Q: What does r2SCAN give for HfNb2C2Si (space group P3m1)?
A: The average DOS within approximately ±0.2 eV of the Fermi level is 0.404 states/eV per atom.